Simulation summary

When Ti3AuN [P63/mmc] is calculated with PET-OMat-S (machine-learned potential), the cell volume per atom is 14 Å^3/atom.
When NiZnF4 [I-4] is calculated with PBEsol+SOC, the magnetic moment is 0.3 Bohr magnetons per atom.
We ran r2SCAN+SOC on Ga₄PN₂Sb [Pm] and found that its cell volume per atom is 17 Å^3/atom.
Measurements on Pb0.8Sn0.2Te (alloy, Fm-3m) find a band gap of 0.21 eV (300 K, p-type, electrolyte contact, near-surface region, capacitance-voltage extrapolation). When Pb₄SnTe₅ [R3̄m] is calculated with HSE06, the calculated minimum direct band gap is 0.959 eV.
We ran PBEsol on BaAuZn2Sn [I4mm] and found that its density of electronic states g(E) within roughly 0.2 eV on either side of the Fermi level is 0.400 states/eV per atom, its Voigt–Reuss–Hill shear modulus is 24.99 GPa, its Hill-averaged Young's modulus is 66.15 GPa, its elastic stiffness constant C11 is 109.6 GPa, its elastic stiffness constant C12 is 23.49 GPa and its elastic stiffness constant C13 is 51.98 GPa.
We ran SevenNet-0 (machine-learned potential) on Ta3Ga [Pm-3n] and found that its cell volume per atom is 17 Å^3/atom.
We ran r2SCAN on In2AlN3 [P-3m1] and found that its cell volume per atom is 11 Å^3/atom.
When Hf₂NbSb [P4/mmm] is calculated with r2SCAN, the formation energy per atom is -0.4 eV atom⁻¹.